DFT results

Q: What does PET-MAD-S 1.6 (machine-learned potential) give for the (001) surface plane of rock-salt YN (d_slab = 22.1 Å)?
A: The surface energy is 1.16 J/m².